Simulation summary

compound & symmetry & case & method & remark & result \\
\hline
orthorhombic MgCa₂S₃ & #71 & - & LDA & doubtful & effective mass of electrons 0.40 mₑ \\
ScMoN3 & Ama2 & - & rev-vdW-DF2 & doubtful: it includes the strain energy of another functional's geometry & formation energy from the elements -1.01 eV per atom \\
TiSiC2 & Cm & - & GGA-PBEsol & - & calculated energy band gap 0.99 eV \\
tetragonal YCuMnGe₂ & #119 & uniaxial strain ∥ [110]: -0.75% & r²SCAN & - & lowest ω_opt(Γ) (< 0 if imaginary) 94.07 1/cm \\
tetragonal Mn₃Pt₂ & #123 & - & GGA-PBEsol & not the ground state; doubtful & DOS near E_F (about ±0.2 eV) 0.808 states/eV per atom; electron spin polarization in an energy window around E_F 15.95 %; modulus of rigidity (Hill average) 76.97 GPa; Hill Young's modulus E_H 200.9 GPa; elastic stiffness coefficient c11 283.5 GPa; elastic stiffness coefficient c12 59.12 GPa \\
LaRh2Pd4 & I4/mmm & - & GGA-PBEsol & - & electrical resistivity at 300 K 17.3 μΩ cm \\
TiNiPt3 & Cm & - & r²SCAN & - & average volume per atom 14.3 Å³/atom \\
monoclinic Pt₈AgAu & #10 & - & r²SCAN & - & DOS near E_F (about ±0.2 eV) 1.299 states/eV per atom \\